First-principles data

compound  space group  case  theory  remark  substitution energy [eV]
In6ScY  P4/mmm  Ge atom occupying an In lattice site (Ge_In) (next to 8 In and 4 Y), 1/24 substitution  r2SCAN+rVV10  -  0.1
AlAs2In2Sb  I-4m2  S atom occupying an As lattice site (S_As), 1/10 substitution  HSE06 hybrid DFT  doubtful: it includes the strain energy of another functional's geometry  0.6
B-Ta2O5  C2/c  Cu substituting for Ta, 1 in 12  GGA-PBEsol  -  12.4
chalcopyrite CuGaS2  -  Te atom occupying a S lattice site (Te_S), 1/16 substitution  r2SCAN meta-GGA  -  1.3